Simulation summary

Within PBEsol, Ti5Cu8Zn3 in Pm-3m is found to have a calculated density of 7.40 g cm⁻³, an energy relative to the most stable decomposition products of 65 meV/atom and a total DOS at the Fermi energy of 0.83 per eV per atom.
Within r2SCAN+rVV10, orthorhombic BaPdSc2O6 in No. 63 is found to have a calculated density of 5.02 g cm⁻³, an energy relative to the most stable decomposition products of 74 meV/atom and an E_coh of 5.96 eV/atom.
La2S3 in P-4m2 (no spin) was studied in r2SCAN+rVV10, where its calculated density equals 4.77 g cm⁻³ and its E_coh equals 6.01 eV/atom. Measurements on La2S3 (phase not stated) find a density of 4.91 g/cm³ (given as specific gravity) and a cohesive energy of 683.6 kcal/mol.
tetragonal barium iodide in No. 136 was studied in r²SCAN, where its calculated density equals 3.80 g cm⁻³, its energy relative to the most stable decomposition products equals 65 meV/atom and its E_coh equals 3.54 eV/atom. Measurements on BaI2 (C23, Pnma) find a density of 5.15 g/cm³. Measurements on BaI2 (Pnma) find a cohesive energy of 236.3 kcal/mol.
orthorhombic Zn3TiO5 in No. 29 was studied in r²SCAN, where its calculated density equals 5.62 g cm⁻³, its energy relative to the most stable decomposition products equals 53 meV/atom and its E_coh equals 4.74 eV/atom.
Within r2SCAN+rVV10, orthorhombic In3P2 in No. 36 is found to have a calculated density of 5.14 g cm⁻³, an energy relative to the most stable decomposition products of 47 meV/atom, an E_coh of 3.24 eV/atom and a total DOS at the Fermi energy of 0.09 per eV per atom.
Within r²SCAN, SrMg5Ge3 in P63/m is found to have a calculated density of 3.55 g cm⁻³, an energy relative to the most stable decomposition products of 74 meV/atom, an E_coh of 2.82 eV/atom and a total DOS at the Fermi energy of 0.30 per eV per atom.
monoclinic NiAl2O5 in No. 12 was studied in r2SCAN+U, where its calculated density equals 4.07 g cm⁻³ and its energy relative to the most stable decomposition products equals 103 meV/atom.
trigonal Sc2MoN4 in No. 156 was studied in r²SCAN, where its calculated density equals 5.44 g cm⁻³, its energy relative to the most stable decomposition products equals 109 meV/atom, its E_coh equals 6.03 eV/atom and its total DOS at the Fermi energy equals 0.06 per eV per atom.
triclinic Ba2V2Se5 in No. 2 was studied in r²SCAN, where its calculated density equals 5.15 g cm⁻³, its energy relative to the most stable decomposition products equals 71 meV/atom, its E_coh equals 4.44 eV/atom and its total DOS at the Fermi energy equals 0.22 per eV per atom.
tetragonal Mn2Cu in No. 139 was studied in r²SCAN, where its calculated density equals 7.18 g cm⁻³, its E_coh equals 3.57 eV/atom and its total DOS at the Fermi energy equals 0.256 per eV per atom.
tetragonal Tl8PbSnTe6 in No. 87 was studied in r2SCAN+rVV10, where its calculated density equals 8.84 g cm⁻³, its energy relative to the most stable decomposition products equals 0 meV/atom and its E_coh equals 2.89 eV/atom.